Calculated properties

MACE-MPA-0 (machine-learned potential) predicts that Ti4V4C3N (No. 107) has a bulk modulus of 233 GPa.

r2SCAN+rVV10 predicts that Al2PN (No. 123) has a volume of 12.3 Å³ per atom.

r2SCAN+SOC gives TiV5C3 (No. 146) a volume of 11.1 Å³ per atom.

r2SCAN+D3(BJ) gives O (No. 136) a density of 1.480 g/cm³. When O2 (solid, Pm-3n) is measured, the density is 1.359 g/cm³ (54.36 K, solid at melting point).